At the HSE06 level, Hf2NbC2N (Imm2) shows an energy of formation of -1.2 eV/atom.
According to SevenNet-l3i5 (machine-learned potential), Ag3HfCl7 (Cm) (remark: doubtful: it relaxed to a cell whose proportions differ from the given one's by over 8%) has a volume of 32 Å³/atom.